DFT results

[r2SCAN] ordered Ta0.5Nb1.5CoNi (space group #107), m/n superlattice, m = 1, n = 1: theoretical band gap = 0.0 eV
[HSE06] Cu6PtNiCo2 (space group #6): theoretical band gap = 0.0 eV
[WC] Hf4C3S (space group #65): theoretical band gap = 0.0 eV
[r2SCAN] CuPdPtCo2Si (space group #25), m/n superlattice, m = 1, n = 1: theoretical band gap = 0.0 eV
[M06-2X] chalcopyrite ZnSiSb2: theoretical band gap = 3.1 eV
[vdW-DF3-opt1] indium monoselenide (space group #58) (remark: doubtful: it relaxed to a cell whose proportions differ from the given one's by over 8%): theoretical band gap = 0.4 eV; vs lab value: InSe (phase not stated): band gap = 1.26 eV (direct)
[TM] Zn2C (space group #225): theoretical band gap = 0.0 eV
[mTASK] Cu2TlScO4 (space group #164), m/n superlattice, m = 1, n = 1: theoretical band gap = 0.0 eV
[MVS] ordered Sr0.5Ca0.5O (space group #166), m/n superlattice, m = 1, n = 1: theoretical band gap = 4.0 eV
[HSE06] Sn2Ag3Cu3 (space group #25), m/n superlattice, m = 1, n = 1: theoretical band gap = 0.0 eV
[OFR2] IrCoW2 (space group #51), m/n superlattice, m = 2, n = 2: theoretical band gap = 0.0 eV
[CAM-B3LYP] BeMgCdSSe2 (space group Pmm2), 1 + 1 superlattice: theoretical band gap = 5.5 eV
[HSE06] ordered SrCuAl0.5Ga0.5N (space group #11), m/n superlattice, m = 2, n = 2: theoretical band gap = 0.0 eV
[AM05] AgAuAl2S4 (space group P3m1), 1 + 1 superlattice: theoretical band gap = 1.4 eV
[HSE06] Na2RhSbSe4 (space group P21/m), 2 + 2 superlattice: theoretical band gap = 0.8 eV
[rSCAN] Ga2HgAgO4 (space group #187): theoretical band gap = 0.0 eV
[TPSS] CdY3N (space group #123): theoretical band gap = 0.0 eV
[MN12-SX] ordered CdSe0.25Te0.75 (space group #156): theoretical band gap = 1.2 eV
[r2SCAN] W3Mo3Nb2Ta4 (space group #166), m/n superlattice, m = 2, n = 2: theoretical band gap = 0.0 eV
[LAK] Fe2CoGe (space group F-43m): theoretical band gap = 0.0 eV
[rSCAN] InBAl4P2Sb4 (space group Pmm2), 1 + 1 superlattice: theoretical band gap = 0.0 eV
[optB88-vdW] ordered MgZr0.5Ti0.5O3 (space group #146), m/n superlattice, m = 1, n = 1: theoretical band gap = 3.6 eV
[TASK] AuCuRb2C4 (space group #123), m/n superlattice, m = 1, n = 1: theoretical band gap = 2.7 eV
[HSE12] FeZr6Se2 (space group #189): theoretical band gap = 0.0 eV